DFT results

crystal & symmetry & system & theory & electron work function [eV] \\
\hline
Ba$_2$SnTe$_5$ & Pnma & (010) surface, outermost layer a half-occupied layer of SnTe, subsurface Te & r2SCAN+rVV10 & 3.77 \\
Sr5Pd2In & I4/mcm & (001) surface, ending in In over 2 Sr & r2SCAN meta-GGA & 3.96 \\